DFT results

Formula  System  Theory  Remark  Result
gaseous AsO2  name: arsenic dioxide  B2GP-PLYP-D3(BJ)//ωB97X-D3(BJ)  not checked against measurements  vertical ionization energy 11.87 eV; adiabatic ionization energy 10.74 eV; vertical electron affinity 3.27 eV; adiabatic electron affinity 3.51 eV; anion vertical detachment energy 3.67 eV
gaseous BMeCl2  name: dichloro(methyl)borane  B2GP-PLYP-D3(BJ)//ωB97X-D3(BJ)  -  vertical ionization energy 11.45 eV; adiabatic ionization energy 10.86 eV
gaseous GeMeF2  name: difluoro(methyl)germanium  r2SCAN-D4//ωB97X-D3(BJ)  not checked against measurements  vertical ionization energy 9.44 eV; adiabatic ionization energy 8.35 eV; vertical electron affinity 1.66 eV; adiabatic electron affinity 2.35 eV; anion vertical detachment energy 2.76 eV
gaseous BCl2(OSiH3)  name: dichloro(siloxy)borane  ωB97M-V//ωB97X-D3(BJ)  not checked against measurements  vertical ionization energy 11.53 eV; adiabatic ionization energy 10.68 eV
gaseous IF5  name: iodine pentafluoride  B2GP-PLYP-D3(BJ)//ωB97X-D3(BJ)  not checked against measurements  vertical ionization energy 13.18 eV; adiabatic ionization energy 12.69 eV; vertical electron affinity 0.47 eV; adiabatic electron affinity 2.53 eV; anion vertical detachment energy 4.31 eV
gaseous IrCp  name: (cyclopentadienyl)iridium  ωB97M-V//ωB97X-D3(BJ)  not checked against measurements  vertical ionization energy 6.54 eV; adiabatic ionization energy 6.40 eV; vertical electron affinity 0.96 eV; adiabatic electron affinity 1.08 eV; anion vertical detachment energy 1.08 eV
gaseous GaHEt2  name: diethylhydridogallium  PBE0-D3(BJ)//ωB97X-D3(BJ)  -  vertical ionization energy 8.87 eV
gaseous GeEtCl3  name: trichloro(ethyl)germane  PBE0-D3(BJ)//ωB97X-D3(BJ)  not checked against measurements  vertical ionization energy 10.68 eV; adiabatic ionization energy 9.97 eV; adiabatic electron affinity 1.28 eV; anion vertical detachment energy 3.05 eV